Sr3Ca3V4O14 (Cmmm) by r²SCAN (remark: doubtful: the cell and its end members may not have kept one structure) => mixing enthalpy with respect to I4/mmm Sr3V2O7 and I4/mmm Ca3V2O7 9.379 meV atom⁻¹
In2Ga6P7As (R3m), Sn substituting for Ga (site 5 of 6), 1 in 18 by optB86b-vdW (remark: doubtful: it includes the strain energy of another functional's geometry) => ΔE_sub 1.50 eV
HgZn2S3 (P21), (110) surface, 7.6 Å film by HSE => electron affinity 3.82 eV
TiMo3Si2C6 (P3m1), N substituting for C (site 5 of 6), 1 in 24 by LDA (remark: doubtful: it includes the strain energy of another functional's geometry) => ΔE_sub -2.15 eV
Au8Cu (I4/mmm), neutral Cu antisite on the Au site (next to 10 Au and 2 Cu), supercell of 27 atoms by r2SCAN+D3(BJ) => DOS near EF (about ±0.4 eV) 0.265 states/eV per atom
MoN (P63/mmc), Ga substituting for Mo (site 1 of 2), 1 in 16 by GGA-PBEsol => ΔE_sub 2.17 eV
Sn3Ge13 (Cm), neutral missing Sn atom (site 3 of 3), in the tin-rich limit, using a cell of 48 atoms by LDA (remark: doubtful: it includes the strain energy of another functional's geometry) => formation energy E_f 1.48 eV
Au4Zn (R-3m) by GGA-PBEsol => ΔHf -0.07 eV per atom
SrCaRuCuZn6 (Cm) by MS-B86bl => theoretical band-gap energy 0.00 eV
chromium tetraphosphide, (001) surface slab, ~11 Å thick, outermost P replaced by As by vdW-DF-cx => theoretical band-gap energy 0.00 eV
barium molybdate(VI) (I41/amd), W incorporated on the Mo sublattice, site fraction 1/8 by HSE => lattice parameter a 8.034 Å, c lattice constant 7.137 Å, mean dopant–neighbour distance over the 4 closest atoms 1.773 Å, relative change in volume per atom 0.169 %
Hf5TiN6 (P2/m), C incorporated on the N sublattice (site 4 of 4), site fraction 1/12 by r²SCAN => lattice parameter a 5.511 Å, lattice parameter b 3.185 Å, c lattice constant 7.769 Å, mean dopant–neighbour distance over the 6 closest atoms 2.252 Å, relative change in volume per atom 0.636 %